First-principles data

According to LDA, a (110)-oriented surface of B2 CoFe [Pm-3m] (7.9 Å slab) has a net magnetic moment μ of 2.19 μ_B/atom.
At the SCAN level, calcite-type TiBO3 [R-3c] shows a net magnetic moment μ of 0.20 μ_B/atom.
According to rev-vdW-DF2, an isolated sheet of CoH2O2 [P-3m1] (2 layers thick) has a net magnetic moment μ of 0.60 μ_B/atom.
According to PBEsol, a (110)-oriented surface of Mn-Co-Pd-Ni compound MnCoPdNi [Pmm2] (6.3 Å slab) has a net magnetic moment μ of 1.63 μ_B/atom.